barium pyroselenite (space group C2/c); r2SCAN+rVV10; average electron effective mass 1.20 m_e
AgIrF5 (space group C2/c); DFT (r2SCAN); average electron effective mass 13.00 m_e